Calculated properties

Q: What does r²SCAN give for IrNiMo (Imm2, orthorhombic)?
A: The formation energy is -0.19 eV per atom.

Q: What does r²SCAN give for HoPt (Pnma)?
A: The formation energy is -1.43 eV per atom.
Experiment gives HoPt (Pnma) a formation enthalpy of -243.5 kJ/mol (298 K, high temperature calorimetry).

Task: estimate the r2SCAN+rVV10 result for RbGdCuTe3 (Cmcm).
Answer: formation energy -1.06 eV per atom

Q: What does r²SCAN give for Al3FeHf3Ge2 (P-62m, hexagonal)?
A: The formation energy is -0.53 eV per atom.

Task: estimate the r2SCAN+U+rVV10 result for Cr2SrRb3Cl9 (P-3m1, trigonal).
Answer: formation energy -1.99 eV per atom

Task: estimate the r²SCAN result for Zn4CuPd3 (P4/mmm, tetragonal).
Answer: formation energy -0.46 eV per atom

Q: What does r²SCAN give for IrRuTaSc (F-43m, cubic)?
A: The formation energy is -0.70 eV per atom.

Task: estimate the r²SCAN result for Fe2CuAl (I4/mmm).
Answer: formation energy -0.14 eV per atom